| crystal | symmetry | system | theory | remark | result |
|---|---|---|---|---|---|
| wurtzite aluminium nitride | #186 | missing aluminum atom paired with a zinc substitutional on aluminum, charge -1, spin 3/2, about Cs symmetry, nucleus: Zn with 4 N at 1.97 to 2.03 Å, part of the defect, 1.97 Å from the atom with the most spin | DD-PBE0 on HSE06 geometries | - | quadrupole coupling eQVzz/h of ⁶⁷Zn -5.19 MHz; net spin on the atom (in its Voronoi cell) 0.012 electrons |
| α-quartz GeO2 | P3121 | F on O's site next to Hf on Ge's site, in its lowest form at each charge | HSE06 hybrid DFT | not checked against measurements | lowest principal value of the elastic dipole (positive if it expands the crystal) (charge +1, Fermi level at the valence band top) -1.2 eV; middle principal value of the elastic dipole (positive if it expands the crystal) (charge +1, Fermi level at the valence band top) 3.8 eV; highest principal value of the elastic dipole (positive if it expands the crystal) (charge +1, Fermi level at the valence band top) 7.3 eV |